Simulation summary

Crystal, System, Functional, Remark, Result
[ScF₃(OH)(H₂O)₂]⁻(aq), "singlet state, distorted octahedral geometry", B3LYP-D4/C-PCM with no outer waters, -, highest harmonic wavenumber 3842 cm-1
monoclinic gallium(III) oxide, "(Sn_Ga–Li_Ga) defect complex, charge 0, spin 1/2, on the Ga site with 6 O at a mean 2.00 Å and the Ga site with 6 O at a mean 2.00 Å, about C1 symmetry, nucleus: O with 3 Ga at 1.84 to 1.96 Å, 2.98 Å from the atom with the most spin", HSE06 hybrid DFT, -, principal ¹⁷O hyperfine value (smallest in size) -1.07 MHz; principal ¹⁷O hyperfine value (middle in size) -1.21 MHz; principal ¹⁷O hyperfine value (largest in size) -15.9 MHz; core-polarization part of the isotropic ¹⁷O hyperfine coupling 3.90 MHz
substitutional Ni on the Si site 4.5 Å below the Mo/Si-terminated (110) surface of tetragonal MoSi₂, -, BEEF-vdW on rescaled rev-vdW-DF2 geometries, the same calculation in rev-vdW-DF2 missed its lab check on pure metals, "substitution energy (Ni taken from ferromagnetic solid Ni, Si returned to solid Si) 1.75 eV"
m-hafnia, "(Liᵢ–Sc_Hf) defect complex, defect charge of 0", r2SCAN meta-GGA, "such values missed their lab check, which had only other elements", initial-state Hf 4f binding-energy shift from the perfect crystal (one atom 3.0 Å from the defect's centre) 0.00 eV; initial-state Hf 4f binding-energy shift from the perfect crystal (mean over 2 atoms 3.4 Å from the defect's centre) 0.01 eV; initial-state Hf 4f binding-energy shift from the perfect crystal (one atom 3.7 Å from the defect's centre) 0.10 eV
Hf₀.₅Zr₀.₅O₂ (polar orthorhombic Pca2₁) doped with Ca on 6.25% of the cation sublattice and charge-balanced by vacancies on 3.12% of O sites, "(111) layer under equibiaxial strain of +2%, one Hf₁₅Zr₁₅Ca₂O₆₂ special quasi-random cell, domain-wall-free switching with interchange of spacer and polar sublayers", r2SCAN meta-GGA, not checked against measurements, "switching barrier 32.6 meV per formula unit; energy of the reversed state relative to the start, with the dopants left in place 25.6 meV per formula unit; spontaneous polarization (half the charge switched along c) 36.4 μC/cm²"
reaction Cu(dmap)2(g) + 2 [Al(CH3)2Cl]2(g) → Cu(s) + 2 Al(dmap)(CH3)2(g) + 2 Al(CH3)Cl2(g) + 2 CH3(g), dmap: 1-dimethylamino-2-propoxide, rev-vdW-DF2, "this method missed its lab check, putting depositions too far uphill", electronic reaction energy 1.74 eV; reaction free energy with each gas at 1 bar (200 °C) -0.71 eV; reaction free energy with each gas at 1 bar (300 °C) -1.17 eV; reaction free energy with each gas at 1 bar (400 °C) -1.62 eV
"a 3-atom Re cluster on a free monolayer of MoS2, with one top S in 16 missing", unreacted with the surface, rev-vdW-DF2, the same calculation in r2SCAN+rVV10 missed its lab check; rests on an intact structure that is metastable against reacting with the surface; the flat form isn't level, energy of the heaped or upright form less the flat-lying form 0.09 eV
HCHO* dissociation into CH₂* + O* on the Ru(0001) surface at an acac coverage of 2.5 nm⁻², "1.59 nm² cell, acac: acetylacetonate", harmonic transition-state theory on rev-vdW-DF2, "this method missed its lab check on clean surfaces' barriers; the barrier may be too high, as the path starts above the reactants' lowest state", "log10 of the forward rate constant in s⁻¹ (200 °C) 4.0; log10 of the forward rate constant in s⁻¹ (300 °C) 5.6; log10 of the forward rate constant in s⁻¹ (400 °C) 6.7; log10 of the backward rate constant in s⁻¹ (300 °C, per site at unit coverages) -3.6"